FeRuCo₁₆ (C2/m)
functional: HISS
computed bandgap energy: 0.0 eV

Zr₄CrN₅ (R-3m)
functional: MS2
net magnetization: 0.2 μB per atom

Zr3PtGa5 (P-62m)
functional: MACE-MPA-0 (machine-learned potential)
remark: without LO-TO splitting
highest Γ-point phonon frequency: 220 cm-1

CH₂As₄ (P1)
functional: DFT-LDA
computed E_g (direct): 1.161 eV

VO (F-43m)
functional: DFT-LDA
remark: not the ground state; doubtful: it includes the strain energy of another functional's geometry
ΔE_f: -1.8 eV atom⁻¹
observed: VO (Fm-3m): formation enthalpy -426.8 kJ/mol (298 K)

Ti₃N₂O (C2/m), in the Ti₃C₂O lattice
functional: HSE12s
computed bandgap energy: 0.0 eV

TiPtAl₂ (P4/mmm), in the TiNiAl₂ lattice
functional: HSE
computed bandgap energy: 0.0 eV

IrNi5 (P-62m), +0.75% biaxial strain in the (0001) plane
functional: GGA-PBEsol
strain along the (0001) plane normal: -0.569 %